Simulation summary

| formula | system | theory | remark | net s spin on the atom (in its PAW sphere) [electrons] | net p spin on the atom (in its PAW sphere) [electrons] | net d spin on the atom (in its PAW sphere) [electrons] |
|---|---|---|---|---|---|---|
| low-density non-crystalline InGaZnO₄ (mass density 5.24 g/cm³) | Zn atom (neighbours O at 1.96, 2.00, 2.01 and 2.06 Å; nearest metal In at 3.00 Å; 5.05 Å from the defect) at an O vacancy holding one H (charge 0; as H on metal; the missing O was bonded to 2 In and 1 Ga; nearest metals Ga at 1.9 Å, In at 2.3 Å, In at 2.4 Å, In at 2.9 Å and Ga at 3.2 Å) | r2SCAN | a learned potential made the glass; this form is never the stable one in HSE06 | 0.007 | 0.005 | 0.002 |